According to r2SCAN+rVV10 shifted to the HSE06 gap, Cs5AlH8 (I-4) has a refractive index at long wavelengths of 1.64, an electronic permittivity of 2.70, a refractive index at 589 nm of 1.69, a birefringence at long wavelengths of 0.033, a birefringence at 589 nm of 0.045 and a Abbe number of 16.